Simulation summary

the gas-phase reaction Ga(OMe)3 + H2O → Ga(OH)(OMe)2 + MeOH
functional: transition-state theory on CCSD(T)//PBE0-D3(BJ)
remark: not checked against measurements; the saddle lies below the separated products; the reactants first form a complex; the barrier from the reactants' complex may be much higher
log10 of the rate per molecule in s⁻¹ under 100 Pa of the co-reactant (200 °C): 5.7
log10 of the rate per molecule in s⁻¹ under 100 Pa of the co-reactant (300 °C): 5.1
log10 of the rate per molecule in s⁻¹ under 100 Pa of the co-reactant (400 °C): 4.8

gas-phase reaction RuCp2 + H2 → RuCpH + CpH
functional: transition-state theory on ωB97M-V//PBE0-D3(BJ)
remark: not checked against measurements; the saddle lies below the separated products; oxidative addition wasn't searched
log10 of the rate per molecule in s⁻¹ under 100 Pa of the co-reactant (200 °C): -27.4
log10 of the rate per molecule in s⁻¹ under 100 Pa of the co-reactant (300 °C): -20.6
log10 of the rate per molecule in s⁻¹ under 100 Pa of the co-reactant (400 °C): -15.9

the gas-phase reaction Ru(acac)3 + H2 → RuH(acac)2 + Hacac, acac: acetylacetonato
functional: transition-state theory on PBE0-D3(BJ)
remark: not checked against measurements; oxidative addition wasn't searched
log10 of the rate per molecule in s⁻¹ under 100 Pa of the co-reactant (200 °C): -6.1
log10 of the rate per molecule in s⁻¹ under 100 Pa of the co-reactant (300 °C): -4.3
log10 of the rate per molecule in s⁻¹ under 100 Pa of the co-reactant (400 °C): -3.0

gas-phase reaction RhI3 + NH3 → RhI2(NH2) + HI
functional: transition-state theory on ωB97M(2)//PBE0-D3(BJ)
remark: not checked against measurements; the saddle lies below the separated products; a ground state's spin is unsure; the barrier from the reactants' complex may be much higher
log10 of the rate per molecule in s⁻¹ under 100 Pa of the co-reactant (200 °C): -4.2
log10 of the rate per molecule in s⁻¹ under 100 Pa of the co-reactant (300 °C): -2.9
log10 of the rate per molecule in s⁻¹ under 100 Pa of the co-reactant (400 °C): -2.0

gas-phase reaction Bi(OMe)3 + NH3 → Bi(NH2)(OMe)2 + MeOH
functional: transition-state theory on r2SCAN-D4//PBE0-D3(BJ)
remark: not checked against measurements; the saddle lies below the separated products; the barrier from the reactants' complex may be much higher
log10 of the rate per molecule in s⁻¹ under 100 Pa of the co-reactant (200 °C): 0.0
log10 of the rate per molecule in s⁻¹ under 100 Pa of the co-reactant (300 °C): 0.5
log10 of the rate per molecule in s⁻¹ under 100 Pa of the co-reactant (400 °C): 0.8

gas-phase reaction MoO2F2 + SiH4 → MoO2HF + SiH3F
functional: transition-state theory on r2SCAN-D4//PBE0-D3(BJ)
remark: not checked against measurements
log10 of the rate per molecule in s⁻¹ under 100 Pa of the co-reactant (200 °C): -4.6
log10 of the rate per molecule in s⁻¹ under 100 Pa of the co-reactant (300 °C): -3.3
log10 of the rate per molecule in s⁻¹ under 100 Pa of the co-reactant (400 °C): -2.4

gas-phase reaction Mo(NMe2)4 + HF → MoF(NMe2)3 + HNMe2
functional: transition-state theory on PBE0-D3(BJ)//ωB97M-V
remark: not checked against measurements; the saddle lies below the separated products; the reactants first form a complex; a lower saddle may have been missed; the barrier from the reactants' complex may be much higher; at the collision or kT/h limit
log10 of the rate per molecule in s⁻¹ under 100 Pa of the co-reactant (200 °C): 6.9

gas-phase reaction P(OtBu)3 + NH3 → P(NH2)(OtBu)2 + tBuOH
functional: transition-state theory on PBE0-D3(BJ)
remark: not checked against measurements; the barrier from the reactants' complex may be much higher
log10 of the rate per molecule in s⁻¹ under 100 Pa of the co-reactant (200 °C): -14.4
log10 of the rate per molecule in s⁻¹ under 100 Pa of the co-reactant (300 °C): -11.6
log10 of the rate per molecule in s⁻¹ under 100 Pa of the co-reactant (400 °C): -9.6

gas-phase reaction SiPh(OMe)3 + NH3 → SiPh(NH2)(OMe)2 + MeOH
functional: transition-state theory on PBE0-D3(BJ)
remark: not checked against measurements; the barrier from the reactants' complex may be much higher
log10 of the rate per molecule in s⁻¹ under 100 Pa of the co-reactant (200 °C): -11.1
log10 of the rate per molecule in s⁻¹ under 100 Pa of the co-reactant (300 °C): -8.8
log10 of the rate per molecule in s⁻¹ under 100 Pa of the co-reactant (400 °C): -7.2

the gas-phase reaction Al(OtBu)3 + H2O → Al(OH)(OtBu)2 + tBuOH
functional: transition-state theory on CCSD(T)//PBE0-D3(BJ)
remark: not checked against measurements; the saddle lies below the separated products; the reactants first form a complex; the barrier from the reactants' complex may be much higher
log10 of the rate per molecule in s⁻¹ under 100 Pa of the co-reactant (400 °C): 6.8

the gas-phase reaction NbMe5 + H2O → NbMe4(OH) + CH4
functional: transition-state theory on PBE0-D3(BJ)
remark: not checked against measurements; the barrier from the reactants' complex may be much higher
log10 of the rate per molecule in s⁻¹ under 100 Pa of the co-reactant (200 °C): 0.0
log10 of the rate per molecule in s⁻¹ under 100 Pa of the co-reactant (300 °C): 0.4
log10 of the rate per molecule in s⁻¹ under 100 Pa of the co-reactant (400 °C): 0.7

gas-phase reaction NiCp2 + H2 → NiCpH + CpH
functional: transition-state theory on CCSD(T)//PBE0-D3(BJ)
remark: not checked against measurements; the saddle lies below the separated products; a large T1 diagnostic; the program warned about an electronic state; oxidative addition wasn't searched
log10 of the rate per molecule in s⁻¹ under 100 Pa of the co-reactant (200 °C): -15.2
log10 of the rate per molecule in s⁻¹ under 100 Pa of the co-reactant (300 °C): -11.7
log10 of the rate per molecule in s⁻¹ under 100 Pa of the co-reactant (400 °C): -9.2

gas-phase reaction RhCp(chd) + NH3 → Rh(NH2)(chd) + CpH, chd: 1,3-cyclohexadiene
functional: transition-state theory on ωB97M-V
remark: not checked against measurements; the saddle lies below the separated products; the barrier from the reactants' complex may be much higher
log10 of the rate per molecule in s⁻¹ under 100 Pa of the co-reactant (200 °C): -16.7
log10 of the rate per molecule in s⁻¹ under 100 Pa of the co-reactant (300 °C): -13.4
log10 of the rate per molecule in s⁻¹ under 100 Pa of the co-reactant (400 °C): -11.1

gas-phase reaction SiMe3(NMe2) + HF → SiMe3F + HNMe2
functional: transition-state theory on PBE0-D3(BJ)
remark: not checked against measurements; the barrier from the reactants' complex may be much higher
log10 of the rate per molecule in s⁻¹ under 100 Pa of the co-reactant (200 °C): 0.8
log10 of the rate per molecule in s⁻¹ under 100 Pa of the co-reactant (300 °C): 1.0
log10 of the rate per molecule in s⁻¹ under 100 Pa of the co-reactant (400 °C): 1.2

the gas-phase reaction Mn(EtCp)2 + H2O → Mn(EtCp)(OH) + EtCpH
functional: transition-state theory on ωB97M-V//PBE0-D3(BJ)
remark: not checked against measurements; a ground state's spin is unsure; the products need a change of spin; the barrier from the reactants' complex may be much higher
log10 of the rate per molecule in s⁻¹ under 100 Pa of the co-reactant (200 °C): -14.6
log10 of the rate per molecule in s⁻¹ under 100 Pa of the co-reactant (300 °C): -11.5
log10 of the rate per molecule in s⁻¹ under 100 Pa of the co-reactant (400 °C): -9.4

gas-phase reaction In(OMe)3 + H2S → In(OMe)2(SH) + MeOH
functional: transition-state theory on ωB97M(2)//PBE0-D3(BJ)
remark: not checked against measurements; the reactants first form a complex; the barrier from the reactants' complex may be much higher; at the collision or kT/h limit
log10 of the rate per molecule in s⁻¹ under 100 Pa of the co-reactant (200 °C): 6.8

gas-phase reaction Rh(EtCp)(CO)2 + H2 → RhH(CO)2 + EtCpH
functional: transition-state theory on ωB97M(2)//PBE0-D3(BJ)
remark: not checked against measurements; the saddle lies below the separated products; oxidative addition wasn't searched
log10 of the rate per molecule in s⁻¹ under 100 Pa of the co-reactant (200 °C): -14.6
log10 of the rate per molecule in s⁻¹ under 100 Pa of the co-reactant (300 °C): -11.4
log10 of the rate per molecule in s⁻¹ under 100 Pa of the co-reactant (400 °C): -9.2

gas-phase reaction Ta(OMe)5 + NH3 → Ta(NH2)(OMe)4 + MeOH
functional: transition-state theory on ωB97M-V//PBE0-D3(BJ)
remark: not checked against measurements; the saddle lies below the separated products; the barrier from the reactants' complex may be much higher
log10 of the rate per molecule in s⁻¹ under 100 Pa of the co-reactant (200 °C): 0.0
log10 of the rate per molecule in s⁻¹ under 100 Pa of the co-reactant (300 °C): 0.3
log10 of the rate per molecule in s⁻¹ under 100 Pa of the co-reactant (400 °C): 0.6

gas-phase reaction Ni(Me-amd)2 + H2O → Ni(OH)(Me-amd) + HMe-amd, Me-amd: N,N'-dimethylacetamidinato
functional: transition-state theory on ωB97M-V//PBE0-D3(BJ)
remark: not checked against measurements; the saddle lies below the separated products; unsure, as CCSD(T) disagrees; spin-contaminated; the products need a change of spin; the barrier from the reactants' complex may be much higher
log10 of the rate per molecule in s⁻¹ under 100 Pa of the co-reactant (200 °C): -0.1
log10 of the rate per molecule in s⁻¹ under 100 Pa of the co-reactant (300 °C): 0.4
log10 of the rate per molecule in s⁻¹ under 100 Pa of the co-reactant (400 °C): 0.8

gas-phase reaction PH2(tBu) + H2O → PH2(OH) + isobutane
functional: transition-state theory on r2SCAN-D4//PBE0-D3(BJ)
remark: not checked against measurements; the barrier from the reactants' complex may be much higher
log10 of the rate per molecule in s⁻¹ under 100 Pa of the co-reactant (200 °C): -28.0
log10 of the rate per molecule in s⁻¹ under 100 Pa of the co-reactant (300 °C): -22.6
log10 of the rate per molecule in s⁻¹ under 100 Pa of the co-reactant (400 °C): -18.9

gas-phase reaction Ga(tBu)3 + HF → Ga(tBu)2F + isobutane
functional: transition-state theory on ωB97M-V//PBE0-D3(BJ)
remark: not checked against measurements; the barrier from the reactants' complex may be much higher
log10 of the rate per molecule in s⁻¹ under 100 Pa of the co-reactant (200 °C): 1.7
log10 of the rate per molecule in s⁻¹ under 100 Pa of the co-reactant (300 °C): 1.9
log10 of the rate per molecule in s⁻¹ under 100 Pa of the co-reactant (400 °C): 2.0

gas-phase reaction Nb(NtBu)(NEt2)3 + NH3 → Nb(NtBu)(NH2)(NEt2)2 + HNEt2
functional: transition-state theory on r2SCAN-D4//PBE0-D3(BJ)
remark: not checked against measurements; the barrier from the reactants' complex may be much higher
log10 of the rate per molecule in s⁻¹ under 100 Pa of the co-reactant (200 °C): -1.9
log10 of the rate per molecule in s⁻¹ under 100 Pa of the co-reactant (300 °C): -1.3
log10 of the rate per molecule in s⁻¹ under 100 Pa of the co-reactant (400 °C): -0.8

the gas-phase reaction TeEt2 + H2O → TeEt(OH) + C2H6
functional: transition-state theory on PBE0-D3(BJ)
remark: not checked against measurements; the barrier from the reactants' complex may be much higher
log10 of the rate per molecule in s⁻¹ under 100 Pa of the co-reactant (200 °C): -25.1
log10 of the rate per molecule in s⁻¹ under 100 Pa of the co-reactant (300 °C): -20.2
log10 of the rate per molecule in s⁻¹ under 100 Pa of the co-reactant (400 °C): -16.8

gas-phase reaction SiHCl3 + H2O → SiHCl2(OH) + HCl
functional: transition-state theory on ωB97M(2)//PBE0-D3(BJ)
remark: not checked against measurements; the barrier from the reactants' complex may be much higher
log10 of the rate per molecule in s⁻¹ under 100 Pa of the co-reactant (200 °C): -6.1
log10 of the rate per molecule in s⁻¹ under 100 Pa of the co-reactant (300 °C): -4.6
log10 of the rate per molecule in s⁻¹ under 100 Pa of the co-reactant (400 °C): -3.5